Simulation summary

Ru_2 cluster on α-cristobalite SiO<sub>2</sub>(101) with 4.9 Si-CH<sub>3</sub> groups per nm², unreacted with the surface by r²SCAN+rVV10 (remark: this method missed its lab check; may include a change of the surface itself; rests on an intact structure that is metastable against reacting with the surface; its magnetic state differs between methods; the flat form isn't level) -> energy of the heaped or upright form less the flat-lying form -0.30 eV
6-atom gold cluster on the (111) surface of copper, unreacted with the surface by r²SCAN+rVV10 (remark: this method missed its lab check; a larger cell may hold a lower, longer shape) -> energy of the heaped or upright form less the flat-lying form 0.44 eV
4-atom titanium cluster on the (111) surface of iridium, unreacted with the surface by r²SCAN+rVV10 (remark: this method missed its lab check) -> energy of the heaped or upright form less the flat-lying form 3.13 eV
5-atom Ru nanocluster on adsorbate-free beta-Mo<sub>2</sub>N(001), unreacted with the surface by r²SCAN+rVV10 (remark: this method missed its lab check; the slab's magnetism may be an artefact) -> energy of the heaped or upright form less the flat-lying form 0.10 eV
4-atom Ru nanocluster on adsorbate-free beta-Si<sub>3</sub>N<sub>4</sub>(0001), unreacted with the surface by HSE06+D3(BJ)//r²SCAN+rVV10 (remark: the same calculation in r2SCAN+rVV10 missed its lab check; the surface is metastable, as it has a lower form) -> energy of the heaped or upright form less the flat-lying form 0.71 eV
a 6-atom Co cluster on monolayer MoSe2, unreacted with the surface by r²SCAN+rVV10 (remark: this method missed its lab check; the flat form isn't level) -> energy of the heaped or upright form less the flat-lying form -0.75 eV
Bi_3 cluster on 1L-WSe<sub>2</sub>, unreacted with the surface by r²SCAN+rVV10 (remark: this method missed its lab check) -> energy of the heaped or upright form less the flat-lying form 0.22 eV
a 6-atom Ni cluster on bare TiN(100), unreacted with the surface by RPBE (remark: the same calculation in r2SCAN+rVV10 missed its lab check) -> energy of the heaped or upright form less the flat-lying form -0.80 eV
Ir_2 cluster on 1L-WS<sub>2</sub>, unreacted with the surface by rev-vdW-DF2 (remark: the same calculation in r2SCAN+rVV10 missed its lab check; rests on an intact structure that is metastable against reacting with the surface; the flat form isn't level) -> energy of the heaped or upright form less the flat-lying form 0.04 eV
5-atom ruthenium cluster on the (110) surface of molybdenum, unreacted with the surface by RPBE (remark: the same calculation in r2SCAN+rVV10 missed its lab check) -> energy of the heaped or upright form less the flat-lying form 1.93 eV
Ru_3 cluster on α-Al<sub>2</sub>O<sub>3</sub>(0001) hydroxylated with 15.3 bridging OH per nm², unreacted with the surface by r²SCAN+rVV10 (remark: this method missed its lab check) -> energy of the heaped or upright form less the flat-lying form -1.06 eV
adsorbed copper cluster of 6 atoms on clean TaC(100), unreacted with the surface by r²SCAN+rVV10 (remark: this method missed its lab check) -> energy of the heaped or upright form less the flat-lying form -0.28 eV